Calculated properties

Task: estimate the optB88-vdW//r2SCAN+rVV10 result for the reaction O-H* + Hf(NMe2)4 → O-Hf(NMe2)3* + HNMe2 (Hf(NMe2)4 = tetrakis(dimethylamido)hafnium) at a full inhibitor layer of isopropanol (bound by iPrOH + OH* → C3H7O* + H2O; 5.0 per nm²) on a-HfO2 slab with 6.7 surface OH per nm² (1.19 nm² cell) (remark: not checked against measurements; from a constrained structure, not a true saddle; one patch of a glass that a learned potential made).
Answer: transition-state energy (relative to the separated reactants) 3.42 eV, activation barrier (from the adsorbed state) 4.41 eV and shift of the transition-state energy by the inhibitor (inhibited less uninhibited surface, each at its best site) 5.43 eV

Q: What does r2SCAN+rVV10 give for the reaction Hf(MeCp)2Me2 → C14H19Hf* + H* (by C-H scission; Hf(MeCp)2Me2 = dimethylbis(methylcyclopentadienyl)hafnium) at a full inhibitor layer of butanethiol (bound by BuSH → C4H9S* + ½ H2; 5.7 per nm²), less one molecule per cell, on clean ruthenium (0001) surface (1.57 nm² cell) (remark: not checked against measurements)?
A: The transition-state energy (relative to the separated reactants) is 1.35 eV, the activation barrier (from the adsorbed state) is 2.04 eV, the shift of the transition-state energy by the inhibitor (inhibited less uninhibited surface, each at its best site) is 4.06 eV and the reaction energy (from the separated reactants to the adsorbed products) is 0.45 eV.

Q: What does r2SCAN+rVV10 give for the reaction Ru(tmm)(CO)3 → Ru(tmm)(CO)2* + CO* (Ru(tmm)(CO)3 = tricarbonyl(trimethylenemethane)ruthenium) at a full inhibitor layer of pyridine (bound by pyridine → C5H4N* + ½ H2; 4.2 per nm²), less one molecule per cell, on clean platinum (111) surface (1.67 nm² cell) (remark: not checked against measurements; the inhibitors move aside, over an unknown barrier; the top may be a constrained point on the way into the layer)?
A: The transition-state energy (relative to the separated reactants) is -0.27 eV and the shift of the transition-state energy by the inhibitor (inhibited less uninhibited surface, each at its best site) is 3.42 eV.

Q: What does rev-vdW-DF2//r2SCAN+rVV10 give for the reaction O-[C3H9Si]* + TiI4 → O-TiI3* + [C3H9Si]I at a full inhibitor layer of (dimethylamino)trimethylsilane (bound by SiMe3(NMe2) + H* → SiC3H9* + C2H7N; 2.8 per nm²) on a-SiO2 slab with 4.1 surface OH per nm² (1.45 nm² cell) (remark: not checked against measurements; one patch of a glass that a learned potential made; the slab has a lower form)?
A: The transition-state energy (relative to the separated reactants) is 2.07 eV, the activation barrier (from the adsorbed state) is 2.49 eV, the reaction energy (from the separated reactants to the adsorbed products) is 0.63 eV and the reaction energy (from the separated reactants to the separated products) is 0.05 eV.

Q: What does optB88-vdW//r2SCAN+rVV10 give for the reaction O-H* + MoO2Cl2 → O-MoO2Cl* + HCl at a full inhibitor layer of (dimethylamino)trimethylsilane (bound by SiMe3(NMe2) + H* → SiC3H9* + C2H7N; 2.3 per nm²), less one molecule per cell, on hydroxylated rutile SnO2(110), with 4.7 terminal OH and 4.7 bridging OH per nm² (1.29 nm² cell) (remark: not checked against measurements; sensitive to the slab's thickness)?
A: The transition-state energy (relative to the separated reactants) is -0.17 eV, the activation barrier (from the adsorbed state) is 0.67 eV, the shift of the transition-state energy by the inhibitor (inhibited less uninhibited surface, each at its best site) is -0.03 eV, the reaction energy (from the separated reactants to the adsorbed products) is -0.51 eV and the reaction energy (from the separated reactants to the separated products) is -0.15 eV.

Task: estimate the optB88-vdW//r2SCAN+rVV10 result for the reaction [C6H5N]H* + MoO2(acac)2 → [C6H5N]MoO2(acac)* + Hacac (MoO2(acac)2 = bis(acetylacetonato)dioxomolybdenum) at a full inhibitor layer of aniline (bound by aniline + OH* → C6H6N* + H2O; 4.5 per nm²) on a-Al2O3 slab with 7.2 surface OH per nm² (1.11 nm² cell) (remark: not checked against measurements; from a constrained structure, not a true saddle; one patch of a glass that a learned potential made; the slab has a lower form).
Answer: transition-state energy (relative to the separated reactants) 3.70 eV

Q: What does r2SCAN+rVV10 give for the reaction Ge-H* + MoF6 → Ge-F* + MoHF5 on Si0.5Ge0.5(100)-(2×1), with one H on each dimer atom (1.22 nm² cell) (remark: this method missed its lab check on barriers; a higher saddle may lie on the way; one random arrangement of the alloy; the path was followed in a higher electronic state)?
A: The transition-state energy (relative to the separated reactants) is 0.35 eV.

Q: What does r2SCAN+rVV10 give for the reaction RuCpEt(CO)2 → Ru(C5H5)(CO)2* + Et* (RuCpEt(CO)2 = dicarbonyl(cyclopentadienyl)(ethyl)ruthenium) at a full inhibitor layer of bis(dimethylamino)dimethylsilane (bound by SiMe2(NMe2)2 → SiC4H12N* + C2H6N*; 1.1 per nm²), less one molecule per cell, on clean TiN(100) surface (1.78 nm² cell) (remark: not checked against measurements; its electronic state is in doubt)?
A: The transition-state energy (relative to the separated reactants) is -0.34 eV, the activation barrier (from the adsorbed state) is 0.74 eV and the shift of the transition-state energy by the inhibitor (inhibited less uninhibited surface, each at its best site) is -0.01 eV.